Computed values

With PBEsol, we obtain for wurtzite Al₀.₆₇Sc₀.₃₃N containing 16.7 at.% lanthanum relative to total cations ((0001) layer under equibiaxial strain of +2%, one Al₂₄Sc₁₆La₈N₄₈ special quasi-random cell, domain-wall-free polarity inversion through the h-BN-like layered structure) (remark: the same calculation in r2SCAN+rVV10 missed its lab check; real films switch at far lower fields) an intrinsic coercive field from the path's steepest slope (forward) of 15.5 MV/cm and an intrinsic coercive field from the path's steepest slope (backward) of 18.0 MV/cm.

With r2SCAN+rVV10, we obtain for Hf₀.₅Zr₀.₅O₂:Ca (Pca2₁, 3.12% cation-site substitution, 1.56% of O sites vacant for charge balance) (+2% biaxially strained (111) film, disorder represented by a single Zr₁₆Hf₁₅CaO₆₃ SQS, concerted polarization flip via Pbcm as the oxygens pass between cations from one side of their plane to the other) (remark: this method missed its lab check; real films switch at far lower fields) an intrinsic coercive field from the path's steepest slope (forward) of 18.1 MV/cm and an intrinsic coercive field from the path's steepest slope (backward) of 16.6 MV/cm.

Calculations on orthorhombic Pca2_1 ZrO₂ with Y and Ce on 6.25% and 3.12% of the cation sites and compensating V_O on 1.56% of the O sites (all stresses relaxed to zero, one SQS model Zr₂₉Y₂CeO₆₃, homogeneous (not domain-wall) switching with polar and spacer layers swapped) with r²SCAN (remark: the same calculation in r2SCAN+rVV10 missed its lab check; real films switch at far lower fields) yield an intrinsic coercive field from the path's steepest slope (forward) of 6.9 MV/cm and an intrinsic coercive field from the path's steepest slope (backward) of 4.9 MV/cm.

With r2SCAN+rVV10, we obtain for wurtzite GaN with Ca on 12.5% of the cation sites and Ti on 12.5% of the cation sites (stress-free, one quasi-random Ga36Ca6Ti6N48 cell, uniform polarization reversal through the layered hexagonal structure) (remark: this method missed its lab check; real films switch at far lower fields) an intrinsic coercive field from the path's steepest slope (forward) of 28.7 MV/cm and an intrinsic coercive field from the path's steepest slope (backward) of 28.6 MV/cm.

With PBEsol, we obtain for wurtzite Al0.67Sc0.33N with La on 8.33% of the cation sites ((0001) film at +1% biaxial strain, one quasi-random Al28Sc16La4N48 cell, uniform polarization reversal through the layered hexagonal structure) (remark: the same calculation in r2SCAN+rVV10 missed its lab check; real films switch at far lower fields) an intrinsic coercive field from the path's steepest slope (forward) of 19.6 MV/cm and an intrinsic coercive field from the path's steepest slope (backward) of 20.2 MV/cm.

With r²SCAN, we obtain for wurtzite AlN with Ca on 16.7% of the cation sites and V on 8.33% of the cation sites (stress-free, one quasi-random Al36Ca8V4N48 cell, uniform polarization reversal through the layered hexagonal structure) (remark: the same calculation in r2SCAN+rVV10 missed its lab check; real films switch at far lower fields) an intrinsic coercive field from the path's steepest slope (forward) of 28.8 MV/cm and an intrinsic coercive field from the path's steepest slope (backward) of 28.0 MV/cm.

With PBEsol, we obtain for Zr-doped Pca21 HfO₂, 50% of cation sites, with (010)-layered dopants occupying adjacent cation planes in sequence (Hf₁₆Zr₁₆O₆₄ simulation cell under stress-free conditions, homogeneous 180° switching through the Pbcm structure with oxygen crossing the metal-atom planes) (remark: the same calculation in r2SCAN+rVV10 missed its lab check; real films switch at far lower fields) an intrinsic coercive field from the path's steepest slope (forward) of 16.3 MV/cm and an intrinsic coercive field from the path's steepest slope (backward) of 16.2 MV/cm.

Calculations on orthorhombic Pca2_1 HfO₂ with Al and Ce on 6.25% and 3.12% of the cation sites and compensating V_O on 1.56% of the O sites (all stresses relaxed to zero, one SQS model Hf₂₉Al₂CeO₆₃, homogeneous (not domain-wall) switching with polar and spacer layers swapped) with r²SCAN (remark: the same calculation in r2SCAN+rVV10 missed its lab check; another path to the same state is lower; real films switch at far lower fields) yield an intrinsic coercive field from the path's steepest slope (forward) of 12.3 MV/cm and an intrinsic coercive field from the path's steepest slope (backward) of 8.2 MV/cm.

Calculations on polar orthorhombic ZrO₂ with Ce substituting for 6.25% of the cations (zero external stress, single Zr₃₀Ce₂O₆₄ SQS cell, concerted ferroelectric switching by O migration across the cation layers via Pbcm) with PBEsol (remark: the same calculation in r2SCAN+rVV10 missed its lab check; real films switch at far lower fields) yield an intrinsic coercive field from the path's steepest slope (forward) of 13.9 MV/cm and an intrinsic coercive field from the path's steepest slope (backward) of 13.9 MV/cm.

With r²SCAN, we obtain for polar orthorhombic (Pca21) Hf0.5Zr0.5O2 with La on 6.25% of the cation sites and compensating vacancies on 1.56% of the O sites ((111) film at -3% biaxial strain, one quasi-random Hf15Zr15La2O63 cell, uniform polarization reversal with the polar and spacer layers swapping roles) (remark: the same calculation in r2SCAN+rVV10 missed its lab check; real films switch at far lower fields) an intrinsic coercive field from the path's steepest slope (forward) of 9.6 MV/cm and an intrinsic coercive field from the path's steepest slope (backward) of 5.2 MV/cm.

Calculations on ZrO₂ (polar orthorhombic, Pca2_1) with Ce on 6.25% of cation sites, dopants filling adjacent cation planes in turn, the planes perpendicular to the orthorhombic c axis of the polar phase (unclamped Zr₃₀Ce₂O₆₄ supercell, homogeneous polarization inversion that interconverts the polar and nonpolar layers) with r2SCAN+rVV10 (remark: this method missed its lab check; real films switch at far lower fields) yield an intrinsic coercive field from the path's steepest slope (forward) of 8.2 MV/cm and an intrinsic coercive field from the path's steepest slope (backward) of 8.8 MV/cm.

Calculations on polar orthorhombic (Pca21) HfO2 with Nb on 6.25% of the cation sites and N on 3.12% of the anion sites (stress-free, one quasi-random Hf30Nb2O62N2 cell, uniform polarization reversal with oxygen crossing the cation planes, through Pbcm) with LDA (remark: the same calculation in r2SCAN+rVV10 missed its lab check; real films switch at far lower fields) yield an intrinsic coercive field from the path's steepest slope (forward) of 18.7 MV/cm and an intrinsic coercive field from the path's steepest slope (backward) of 18.8 MV/cm.

Calculations on polar orthorhombic (Pca21) Hf0.5Zr0.5O2 with Ce on 12.5% of the cation sites (stress-free, one quasi-random Hf14Zr14Ce4O64 cell, uniform polarization reversal with oxygen crossing the cation planes, through Pbcm) with r²SCAN (remark: the same calculation in r2SCAN+rVV10 missed its lab check; real films switch at far lower fields) yield an intrinsic coercive field from the path's steepest slope (forward) of 15.1 MV/cm and an intrinsic coercive field from the path's steepest slope (backward) of 15.2 MV/cm.

With r2SCAN+rVV10, we obtain for Ga- and F-doped o-Hf₀.₅Zr₀.₅O₂ (Pca2₁), Ga on 6.25% of cation sites and F on 3.12% of anion sites (stress-free, one Hf₁₅Zr₁₅Ga₂O₆₂F₂ SQS, homogeneous ferroelectric reversal along the tetragonal-mediated path) (remark: this method missed its lab check; the tetragonal structure is distorted; real films switch at far lower fields) an intrinsic coercive field from the path's steepest slope (forward) of 12.7 MV/cm and an intrinsic coercive field from the path's steepest slope (backward) of 8.9 MV/cm.

With r²SCAN, we obtain for polar orthorhombic (Pca21) ZrO2 with Gd on 6.25% of the cation sites and Nb on 6.25% of the cation sites (stress-free, one quasi-random Zr28Gd2Nb2O64 cell, uniform polarization reversal through the tetragonal structure) (remark: the same calculation in r2SCAN+rVV10 missed its lab check; real films switch at far lower fields) an intrinsic coercive field from the path's steepest slope (forward) of 7.9 MV/cm and an intrinsic coercive field from the path's steepest slope (backward) of 7.9 MV/cm.

Calculations on wurtzite AlN containing 8.33 at.% indium relative to total cations ((0001) layer under equibiaxial strain of -3%, one Al₄₄In₄N₄₈ special quasi-random cell, domain-wall-free polarity inversion through the h-BN-like layered structure) with r2SCAN+rVV10 (remark: this method missed its lab check; real films switch at far lower fields) yield an intrinsic coercive field from the path's steepest slope (forward) of 57.2 MV/cm and an intrinsic coercive field from the path's steepest slope (backward) of 57.1 MV/cm.

Calculations on wurtzite GaN containing 4.17 at.% boron relative to total cations ((0001) layer under equibiaxial strain of +1%, one Ga₄₆B₂N₄₈ special quasi-random cell, domain-wall-free polarity inversion through the h-BN-like layered structure) with PBEsol (remark: the same calculation in r2SCAN+rVV10 missed its lab check; real films switch at far lower fields) yield an intrinsic coercive field from the path's steepest slope (forward) of 39.2 MV/cm and an intrinsic coercive field from the path's steepest slope (backward) of 39.2 MV/cm.

Calculations on ZrO₂:Al (Pca2₁, 6.25% cation-site substitution, 1.56% of O sites vacant for charge balance) (ε = -2% (biaxial), (001) film, Zr₃₀Al₂O₆₃ SQS supercell, uniform P reversal along the tetragonal-mediated path) with LDA (remark: the same calculation in r2SCAN+rVV10 missed its lab check; real films switch at far lower fields) yield an intrinsic coercive field from the path's steepest slope (forward) of 13.4 MV/cm and an intrinsic coercive field from the path's steepest slope (backward) of 9.9 MV/cm.

Calculations on wurtzite GaN with B on 8.33% of the cation sites ((0001) film at -3% biaxial strain, one quasi-random Ga44B4N48 cell, uniform polarization reversal through the layered hexagonal structure) with r²SCAN (remark: the same calculation in r2SCAN+rVV10 missed its lab check; real films switch at far lower fields) yield an intrinsic coercive field from the path's steepest slope (forward) of 54.1 MV/cm and an intrinsic coercive field from the path's steepest slope (backward) of 53.9 MV/cm.

With r2SCAN+rVV10, we obtain for ZrO₂:Sb (Pca2₁, 6.25% cation-site substitution, 1.56% of O sites vacant for charge balance) (stress-free, one Zr₃₀Sb₂O₆₃ SQS, homogeneous ferroelectric reversal along the tetragonal-mediated path) (remark: this method missed its lab check; real films switch at far lower fields) an intrinsic coercive field from the path's steepest slope (forward) of 13.9 MV/cm and an intrinsic coercive field from the path's steepest slope (backward) of 5.7 MV/cm.

With PBEsol, we obtain for HfO₂:Gd (Pca2₁, 6.25% cation-site substitution, 1.56% of O sites vacant for charge balance) (all stresses relaxed to zero, one SQS model Hf₃₀Gd₂O₆₃, homogeneous (not domain-wall) switching with polar and spacer layers swapped) (remark: the same calculation in r2SCAN+rVV10 missed its lab check; another path to the same state is lower; real films switch at far lower fields) an intrinsic coercive field from the path's steepest slope (forward) of 16.1 MV/cm and an intrinsic coercive field from the path's steepest slope (backward) of 13.2 MV/cm.

With r²SCAN, we obtain for HfO₂:Bi (Pca2₁, 12.5% cation-site substitution, 3.12% of O sites vacant for charge balance) (zero external stress, single Hf₂₈Bi₄O₆₂ SQS cell, concerted ferroelectric switching by O migration across the cation layers via Pbcm) (remark: the same calculation in r2SCAN+rVV10 missed its lab check; real films switch at far lower fields) an intrinsic coercive field from the path's steepest slope (forward) of 18.9 MV/cm and an intrinsic coercive field from the path's steepest slope (backward) of 16.4 MV/cm.

With LDA, we obtain for polar orthorhombic (Pca21) Hf0.5Zr0.5O2 with Sc on 6.25% of the cation sites and compensating vacancies on 1.56% of the O sites ((001) film at +3% biaxial strain, one quasi-random Hf15Zr15Sc2O63 cell, uniform polarization reversal with oxygen crossing the cation planes, through Pbcm) (remark: the same calculation in r2SCAN+rVV10 missed its lab check; real films switch at far lower fields) an intrinsic coercive field from the path's steepest slope (forward) of 15.6 MV/cm and an intrinsic coercive field from the path's steepest slope (backward) of 15.2 MV/cm.

Calculations on Hf₀.₅Zr₀.₅O₂:Bi (Pca2₁, 12.5% cation-site substitution, 3.12% of O sites vacant for charge balance) (all stresses relaxed to zero, one SQS model Hf₁₄Zr₁₄Bi₄O₆₂, homogeneous (not domain-wall) switching with polar and spacer layers swapped) with r²SCAN (remark: the same calculation in r2SCAN+rVV10 missed its lab check; real films switch at far lower fields) yield an intrinsic coercive field from the path's steepest slope (forward) of 10.9 MV/cm and an intrinsic coercive field from the path's steepest slope (backward) of 2.4 MV/cm.